DFT results

At the LAK on r2SCAN geometries level, an O atom (bonded to 3 In; 2.79 Å from the defect) at interstitial H (charge -1; as H on metal; nearest metals In at 1.8 Å, In at 2.0 Å, In at 2.9 Å, In at 2.9 Å and In at 3.0 Å) in a-In-Zn-O (cation ratio In:Zn = 1:1) (remark: such values missed their lab check; a learned potential made the glass; usually not the lowest form at this charge) shows a quadrupole coupling C_Q of ¹⁷O of 3.39 MHz. At the HISS level, interstitial H near the interface of amorphous Al2O3 on amorphous InGaZnO4 (1.7 Å into the amorphous InGaZnO4 from interface 1, bonded to 1 O at charge +1, bonded to 1 Ga + 1 In at charge -1, Fermi level at the VBM of amorphous InGaZnO4, against H2 molecules) (remark: one site in one model; not checked against measurements) shows a formation energy (charge +1) of -3.85 eV. According to B3LYP-D4/C-PCM, Ge-Sn bond breaking by H2O in the water-solvated GeH2(OH)-SnH3 cluster model of GeSn (microsolvated by 3 additional waters, in pure water, direct adduct-free channel) (remark: this method missed its lab check) has a Gibbs energy rise at 25 °C (between the two points that set ωB97M-V's barrier) of 118.7 kJ/mol. At the rev-vdW-DF2 level, CNH* → CN* + H* on Co/Si-terminated CoSi2(110) shows a N-H distance in the transition state (breaking bond) of 1.41 Å, a magnitude of the transition state's imaginary frequency (rigid slab) of 1192 cm-1, a net Bader charge on the adsorbate in the transition state of -0.61 e and a zero-point correction to the forward barrier of -0.18 eV. According to r2SCAN+rVV10, tetragonal (P42/nmc) Hf0.5Zr0.5O2 with Sc on 6.25% of the cation sites and compensating vacancies on 1.56% of the O sites (clamped to the polar phase's (111) plane at +1% biaxial strain, in its own lowest orientation, one quasi-random Hf15Zr15Sc2O63 cell) (remark: the tetragonal cell is distorted, and is tetragonal only on average) has an effective coordination number of Sc of 6.2, a mean bond length of Sc of 2.143 Å, an effective coordination number of Hf of 6.4, a mean bond length of Hf of 2.125 Å, an effective coordination number of Zr of 6.6 and a mean bond length of Zr of 2.151 Å. According to transition-state theory on rev-vdW-DF2//r2SCAN+rVV10, Hf(NO3)4 adsorbed on a full inhibitor layer of acetylacetone (enol) (bound by Hacac → C5H7O2* + ½ H2; 2.5 per nm²) on clean Ru(0001) surface (A = 1.57 nm², P = 10 Pa) (remark: not checked against measurements; it binds more strongly between the inhibitors; the adsorbed precursor is ionized, so this holds only at about one per cell; with estimated vibrations) has a log10 of the equilibrium fractional coverage by the intact molecule, ignoring reactions (250 °C) of -6.1. According to r2SCAN+rVV10, Ta,N-codoped monoclinic HfO2 (P21/c) with Ta on 3.12% of cation sites and N on 1.56% of anion sites (0 GPa, Hf31TaO63N quasirandom supercell, single configuration) (remark: not checked against measurements) has a mean optical permittivity of 4.66. According to r2SCAN + Boltzmann transport with a constant mean free path, TaOsTe4 (Pmn2_1, orthorhombic) (crystal structure from r²SCAN, cell edges a, b, c in order of increasing length) (remark: this method missed its lab check; without dispersion, so weakly bound layers or chains may lie too far apart; so anisotropic that a polycrystal's value can lie far from the mean) has an ordinary weak-field Hall coefficient at 295 K (negative if electron-like) (field along a) of 43.7 ×10⁻¹⁰ m³/C, an ordinary weak-field Hall coefficient at 295 K (negative if electron-like) (field along b) of 12.6 ×10⁻¹⁰ m³/C, an ordinary weak-field Hall coefficient at 295 K (negative if electron-like) (field along c) of 5.56 ×10⁻¹⁰ m³/C and an ordinary weak-field Hall coefficient at 295 K (negative if electron-like) (averaged over directions) of 20.6 ×10⁻¹⁰ m³/C. At the LAK on r2SCAN geometries level, an O atom (bonded to 2 In and 2 Zn; 3.61 Å from the defect) at interstitial H (charge +1; as a hydroxyl; nearest metals Zn at 2.7 Å, In at 2.7 Å, In at 2.9 Å, Zn at 3.0 Å and In at 3.2 Å) in a-In-Zn-O (cation ratio In:Zn = 2:1) (remark: such values missed their lab check; a learned potential made the glass) shows a quadrupole coupling C_Q of ¹⁷O of -3.16 MHz. According to r2SCAN+rVV10 on rescaled rev-vdW-DF2 geometries, As in place of one Si atom 1.4 Å below the Si-terminated NiSi2(111) surface (remark: the same calculation in rev-vdW-DF2 missed its lab check on pure metals) has a substitution energy (As taken from gaseous AsH3 minus 3/2 H2, Si returned to solid Si) of 0.58 eV and a segregation energy (from the like site 4.6 Å deep, negative if this site is favored) of 0.15 eV. According to PBEsol on r2SCAN+rVV10 geometries, defective SrTiO3 in the perovskite structure with 1 O vacancy and 1 Ti-site Ca per 4 f.u. (minimum-energy configuration among those sampled, fully optimized, Cm symmetry, a ≤ b ≤ c in pseudocubic notation) (remark: not checked against measurements; the perovskite cell is partly reconstructed) has a mean Born effective charge of Sr along a of 2.53 e, a mean Born effective charge of Sr along b of 2.45 e, a mean Born effective charge of Sr along c of 2.45 e, a mean Born effective charge of Ti along a of 5.66 e, a mean Born effective charge of Ti along b of 5.56 e and a mean Born effective charge of Ti along c of 4.77 e. According to PBEsol, Sn-doped SrTiO3 perovskite (5 Sn replacing Ti per 8 f.u.) (single stress-free SQS, space group P1, pseudocubic axes a ≤ b ≤ c, single-domain response at 0 K and constant strain) (remark: the same calculation in r2SCAN+rVV10 missed its lab check; the cell is polar, so this may be a frozen ferroelectric's response; omits the quantum motion that keeps real SrTiO3 non-polar) has a lowest principal static permittivity of 25.8, a middle principal static permittivity of 31.3 and a highest principal static permittivity of 34.4. At the r2SCAN level, technetium at the silicon position in 4H-SiC (P6_3mc, hexagonal) (energetically preferred configuration in each charge state) (remark: not checked against measurements) shows a lowest principal value of the elastic dipole (positive if it expands the crystal) (charge -1, Fermi level at the valence band top) of 8.4 eV, a middle principal value of the elastic dipole (positive if it expands the crystal) (charge -1, Fermi level at the valence band top) of 8.4 eV and a highest principal value of the elastic dipole (positive if it expands the crystal) (charge -1, Fermi level at the valence band top) of 11.9 eV. At the r2SCAN+rVV10 level, Ce in place of Hf at the head-to-tail 90° domain wall on (011) in polar orthorhombic (Pca21) HfO2 (a twin that exchanges b and c, by the operation (a,c,b), charge 0, defect at (0, 0, 0) of the non-polar parent's cell, one defect per 74 Å² of wall, wall moving with oxygen staying in its cation tetrahedron) (remark: not checked against measurements; the wall slides freely from some places) shows a highest overall climb for the wall to pass the defect (easier direction) of 0.161 eV and a highest overall climb for the wall to pass the defect (harder direction) of 0.245 eV. According to scalar-relativistic Hartree-Fock, an isolated pair of neutral Ti and Lu atoms (lowest electronic state found, relative to the separate atoms) (remark: not checked against measurements) has an interaction energy (0.3 Å apart) of 8795.6 eV, an interaction energy (0.35 Å apart) of 5852.0 eV, an interaction energy (0.4 Å apart) of 3989.5 eV, an interaction energy (0.45 Å apart) of 2767.0 eV, an interaction energy (0.5 Å apart) of 1968.4 eV and an interaction energy (0.6 Å apart) of 1070.1 eV. According to r2SCAN, interstitial C at the coincidence interface of tetragonal WSi2(110) with Ti-terminated TiN(111) (0.71 nm² of interface per solute atom, surface cell ratio 4:9, relative rotation 0.2°, residual TiN strain 1.2% / 0.4%) (remark: this method missed its lab check; an idealized interface, with no sites tried inside the TiN; the conductor would break within itself first) has a Rice-Wang change in the work of separation per solute atom (negative if embrittling) (solute on the TiN fracture surface) of -0.95 eV and a change in the work of separation per area (solute on the TiN fracture surface) of -0.21 J/m². According to scalar-relativistic r2SCAN, a single gas-phase pair of neutral Si and As atoms (lowest-energy electronic state found) has a highest occupied orbital energy (1.1 Å apart) of -4.10 eV, a highest occupied orbital energy (1.2 Å apart) of -4.61 eV, a highest occupied orbital energy (1.3 Å apart) of -5.14 eV, a highest occupied orbital energy (1.4 Å apart) of -5.64 eV, a highest occupied orbital energy (1.5 Å apart) of -6.05 eV and a highest occupied orbital energy (1.6 Å apart) of -6.37 eV. According to PBEsol, L12 LuPt3 (Pm-3m, cubic) (DFT-r2SCAN optimised crystal structure) has a ballistic conductance per area (across the (001) plane) of 0.693 ×10¹⁵ S/m², a ballistic conductance per area (across the (110) plane) of 0.708 ×10¹⁵ S/m² and a ballistic conductance per area (across the (111) plane) of 0.741 ×10¹⁵ S/m². According to RPBE//rev-vdW-DF2, the reaction MoOF* → MoF* + O* on Mo(110) precovered with 7.1 N per nm² (1.12 nm² cell) (remark: the layer rearranges into a higher form than its reference, and a lower one may exist; the barrier may be too high, as the path starts above the reactants' lowest state; the saddle has no imaginary mode on a rigid slab) has an activation barrier from the adsorbed reactant of 0.38 eV and a reverse activation barrier from the separately adsorbed products of 1.07 eV. At the LDA level, wurtzite AlN with In on 16.7% of the cation sites and Gd on 16.7% of the cation sites (stress-free, one quasi-random Al32In8Gd8N48 cell, single domain) (remark: the same calculation in r2SCAN+rVV10 missed its lab check) shows a piezoelectric constant d33 of 9.4 pm/V, a piezoelectric constant d31 of -4.3 pm/V, a piezoelectric constant d15 of -6.0 pm/V and a piezoelectric constant d33,f of a clamped film (along c) of 5.85 pm/V. At the ωB97M-V/SMD//B3LYP-D4 with no outer waters level, the aqueous [Ni(C6H4N3)(H2O)5]⁺ ion (octahedral, triplet, ligand bound by 1 ring N; ligand, in any protonation state: benzotriazole) shows a Wiberg bond order from Ni to the ligand's ring N of 0.25, a lowest Wiberg bond order from Ni to water of 0.15 and a highest Wiberg bond order from Ni to water of 0.16. At the harmonic transition-state theory on optB88-vdW//rev-vdW-DF2 level, H atom transfer from adsorbed CHCHC to the Al-terminated Al3Ti(110) surface, leaving CHCC* (remark: the same calculation in rev-vdW-DF2 missed its lab check on barriers; the surface itself rearranges; the saddle is mainly another motion than the bond's breaking) shows a log10 of the forward rate constant in s⁻¹ (200 °C) of 0.9, a log10 of the forward rate constant in s⁻¹ (300 °C) of 3.0, a log10 of the forward rate constant in s⁻¹ (400 °C) of 4.5 and a log10 of the backward rate constant in s⁻¹ (300 °C, per site at unit coverages) of 4.2. At the transition-state theory on rev-vdW-DF2//r2SCAN+rVV10 level, the reaction MoOCl4 → MoOCl3* + Cl* at a full inhibitor layer of butanethiol (bound by BuSH → C4H9S* + ½ H2; 5.6 per nm²) on clean TiN (100) facet (A = 1.78 nm², P = 10 Pa) (remark: not checked against measurements; from a constrained structure, not a true saddle; its electronic state is in doubt; other bonds change too; the adsorbed precursor is ionized, so this holds only at about one per cell; the inhibitors move aside, over an unknown barrier; the product can fall back, so it assumes a further step that takes 1 s; the reference layer relaxed to a lower form; with estimated vibrations) shows a log10 of the net rate per site in s⁻¹, ignoring competing reactions (250 °C) of -20.5, a log10 of the net rate per site in s⁻¹, ignoring competing reactions (400 °C) of -19.1 and a log10 of the net rate per site in s⁻¹, ignoring competing reactions (550 °C) of -18.2. According to B2GP-PLYP-D3(BJ)//ωB97X-D3(BJ), the gas-phase dissociative ionization e⁻ + ZnMe(OEt) → Zn(OEt) + CH3⁺ + 2 e⁻ (remark: not checked against measurements) has a thermochemical threshold energy at 0 K of 12.92 eV. According to r2SCAN+rVV10, the 180° polarization domain wall on the (010) plane of orthorhombic Hf0.875Ti0.125O2 (space group No. 29, Pca2_1) (tetragonal component conserved, polar layers matched across the boundary, one sample of random alloy disorder on 216 sites) (remark: not checked against measurements) has a wall energy of 309 mJ/m² and a mean barrier for the wall to move one step, held flat (with oxygen staying in its cation tetrahedron) of 90 mJ/m². At the ωB97X-D3(BJ) level, gaseous Rh(OH)3 (name: trihydroxorhodium) shows a zero-point energy of 1.157 eV, a lowest harmonic wavenumber of 160 cm-1 and a highest harmonic wavenumber of 3806 cm-1. At the r2SCAN+rVV10 level, t-ZrO2 (space group P42/nmc) with 3.12% Ge on cation sites and 3.12% uncompensated V_O per O site (0 GPa, Zr31GeO62 quasirandom supercell, single configuration) shows a mean Born effective charge of Ge of 1.53 e, a mean Born effective charge of Zr of 5.48 e and a mean Born effective charge of O of -2.76 e. At the LAK on r2SCAN geometries level, an O vacancy (charge +1) in a-InGaZnO4 obtained at a quenching rate of 270 K ps⁻¹ (remark: not checked against measurements; a learned potential made the glass; such forms are almost never the stable ones; some sites may ionize in a larger cell; some sites aren't minima in HSE06; some sites ionize in HSE06) shows a standard deviation of the whole ESR pattern from In, Ga and H hyperfine splittings (mean over 26 sites) of 190.3 mT, a standard deviation of the whole ESR pattern from In, Ga and H hyperfine splittings (lowest of 26 sites) of 7.8 mT, a standard deviation of the whole ESR pattern from In, Ga and H hyperfine splittings (highest of 26 sites) of 539.7 mT and a scatter (1σ) of the standard deviation of the whole ESR pattern from In, Ga and H hyperfine splittings (over 26 sites) of 153.0 mT. According to BEEF-vdW on rev-vdW-DF2 geometries, an ordered monolayer of the thiol C6H5F9S (R-SH → RS* + ½ H2, R = 1H,1H,2H,2H-perfluorohexyl) on bare Cu(111) surface (2-molecule cell, 3.64 molecules/nm²) (remark: not checked against measurements) has a work function of the uncoated surface of 4.97 eV. At the r2SCAN level, C on O's site next to interstitial F in α-quartz SiO2 (P3221) (charge +1, atom: F with 1 C at 1.29 Å, part of the defect) shows a Bader charge of F (ground state) of -0.62 e. At the scalar-relativistic MP2 level, a single gas-phase pair of neutral Fe and Re atoms (state: lowest found, energy reference: free atoms) (remark: not checked against measurements) shows an interaction energy (0.3 Å apart) of 10659.7 eV and an interaction energy (0.35 Å apart) of 7059.0 eV. According to transition-state theory with Eckart tunneling on PW6B95-D3(BJ)//ωB97X-D3(BJ), the gas-phase silylation reaction GaF3 + SiH4 → Ga(SiH3)F2 + HF (remark: not checked against measurements) has a log10 of the rate constant in cm³ molecule⁻¹ s⁻¹ (100 °C, high-pressure limit) of -27.5, a log10 of the rate constant in cm³ molecule⁻¹ s⁻¹ (200 °C, high-pressure limit) of -24.4, a log10 of the rate constant in cm³ molecule⁻¹ s⁻¹ (300 °C, high-pressure limit) of -22.2 and a log10 of the rate constant in cm³ molecule⁻¹ s⁻¹ (400 °C, high-pressure limit) of -20.6.